First-principles data

## CaAg₆Ge₂ (space group No. 123)
HSE12s results
density of states within about 0.2 eV of the Fermi level: 0.238 states/eV per atom